First-principles data

Cd5S2SeTe2 (R3m) / PBEsol / softest optical mode frequency at q = 0 (negative if unstable) 19.73 cm⁻¹
VPtNi (Imm2) / SevenNet-0 (machine-learned potential) / softest optical mode frequency at q = 0 (negative if unstable) 106.6 cm⁻¹
WGeSi (Cmmm) / MACE-MPA-0 (machine-learned potential) / softest optical mode frequency at q = 0 (negative if unstable) 115.9 cm⁻¹
ordered In0.6Ga0.4P0.4As0.6 (R3m) / PBEsol / softest optical mode frequency at q = 0 (negative if unstable) 34.26 cm⁻¹